DFT results

formula & symmetry & case & method & surface energy [J/m²] \\
\hline
Al$_2$InZr & #123 & (111) surface plane & r²SCAN & 0.73 \\
Co$_2$GeSi & #4 & (010) surface plane, spin polarisation off & r²SCAN & 1.69 \\
V$_2$Er$_2$O$_7$ & #227 & (110) surface plane & r²SCAN & 1.21 \\
MoSc$_3$Y$_3$Sb$_2$ & #189 & (21$\bar{3}$0) surface plane & r²SCAN & 1.11 \\
TaHfN$_3$ & #161 & (01$\bar{1}$2) surface plane & r²SCAN & 1.80 \\
L12 TiPt3 & Pm-3m & (111) surface & r²SCAN & 1.84 \\
MoZr$_2$Si$_2$ & #127 & (201) surface plane & r²SCAN & 2.18 \\
LiNiSn & Pnma & (001) surface, no spin & r²SCAN & 0.96 \\